Simulation summary

With hybrid DFT (HSE06), we obtain for chlorine on the oxygen site complexed with a vacancy on the aluminum sublattice (ClO–VAl) in sapphire (aluminium oxide) (remark: Cl_O–v_Al(+2) can rearrange into a lower defect; Cl_O–v_Al can rearrange into a lower defect; the host may rearrange around v_Al(+1); v_Al can rearrange into a lower defect) a pairing energy (isolated defects minus complex) for Cl_O[+] + V_Al[+] ⇌ (Cl_O-V_Al)[2+] of 2.81 eV.

Calculations on strontium on the hafnium site complexed with titanium on the hafnium site (SrHf–TiHf) in orthorhombic hafnium dioxide in Pca2_1, No. 29 with hybrid DFT (HSE06) yield a pairing energy (isolated defects minus complex) for Sr_Hf[2-] + Ti_Hf[0] ⇌ (Sr_Hf-Ti_Hf)[2-] of 0.30 eV, a pairing energy (isolated defects minus complex) for Sr_Hf[2-] + Ti_Hf[-] ⇌ (Sr_Hf-Ti_Hf)[3-] of -0.16 eV and a pairing energy (isolated defects minus complex) for Sr_Hf[2-] + Ti_Hf[2-] ⇌ (Sr_Hf-Ti_Hf)[4-] of -0.65 eV.